Simulation summary

A pair made of a Ca dopant on a Hf site and a Ti dopant on a Hf site in baddeleyite-type HfO<sub>2</sub> (charge -1, spin 1/2, about C1 symmetry, nucleus: O with 3 Hf at 2.15 to 2.18 Å and 1 O at 2.16 Å, with the most spin) was studied in hybrid DFT (HSE06) (remark: this charge is never the stable one), where its atomic p spin population ρ<sub>p</sub> (PAW sphere) equals 0.487 electrons.